Computed values

Compound & Symmetry & Method & Energy of formation [eV/atom] \\
\hline
intermetallic YFeCo & #74 & r²SCAN & -0.07 \\